Computed values

La2ScAlSe6 (P4/mmm) by mBJ (remark: doubtful) -> orientationally averaged effective hole mass (harmonic average) 0.652 m₀
CdSnO2 (P4mm), P = 1.5 GPa by TASK -> orientationally averaged effective hole mass (harmonic average) 0.677 m₀
ordered PbZr0.5Ti0.5O3 (R3m) by DFT (r2SCAN) -> orientationally averaged effective hole mass (harmonic average) 0.623 m₀
ZrSi5C6 (P3m1) by DFT (PBEsol) (remark: doubtful) -> orientationally averaged effective hole mass (harmonic average) 0.575 m₀
ordered Ge1.5Si1.5N4 (Pm) by DFT-LDA -> orientationally averaged effective hole mass (harmonic average) 1.224 m₀
LiCuCl2 (R-3m), P = 12 GPa by DFT (r2SCAN) -> orientationally averaged effective hole mass (harmonic average) 1.369 m₀
GeO2 (C222_1) by DFT (PBEsol) (remark: doubtful) -> orientationally averaged effective hole mass (harmonic average) 4.197 m₀
ordered Hf0.25Zr0.75O2 (Cmmm) by DFT (PBEsol) (remark: doubtful) -> orientationally averaged effective hole mass (harmonic average) 0.704 m₀
Ga5AlN6 (R3), -1% [0001] uniaxial strain by PBEsol+D3(BJ) -> orientationally averaged effective hole mass (harmonic average) 0.524 m₀
LuScSi2O7 (C2) by DFT (PBEsol) -> orientationally averaged effective hole mass (harmonic average) 2.946 m₀
Cd2ZnSe3 (P3m1) by DFT (PBEsol) -> orientationally averaged effective hole mass (harmonic average) 0.186 m₀
Hg2Ta2O7 (Fd-3m) by PW91+U (remark: doubtful) -> orientationally averaged effective hole mass (harmonic average) 1.073 m₀
Sr2Bi2Se5 (P-3m1) by rev-vdW-DF2 -> orientationally averaged effective hole mass (harmonic average) 0.439 m₀, polycrystalline shear modulus in the Voigt-Reuss-Hill approximation 24.03 GPa, Hill Young's modulus EH 59.81 GPa, elastic stiffness constant C11 79.86 GPa, elastic stiffness constant C12 22.02 GPa
Si5GeN8 (Cc), +2.25% shear strain between [001] and [010] by DFT (PBEsol) (remark: doubtful) -> orientationally averaged effective hole mass (harmonic average) 1.368 m₀
Li2CuBr3 (P-3m1) by r2SCAN+D3(BJ) (remark: doubtful) -> orientationally averaged effective hole mass (harmonic average) 2.051 m₀
W3S4Se2, nanosheet, biaxially strained in plane by -1.2% by DFT (r2SCAN) -> orientationally averaged effective hole mass (harmonic average) 0.433 m₀, total energy per atom referenced to zero strain 5.093 meV/atom, mean in-plane 2D stress (positive = tensile) -2.243 N/m